First-principles data

Crystal	Method	Energy relative to the initial configuration [eV]
(001) face of silicon modified by adding 1 boron, 1 phosphorus and 1 hydrogen atoms and removing 1 of the host atoms (structure no. 719140)	PBEsol	0.00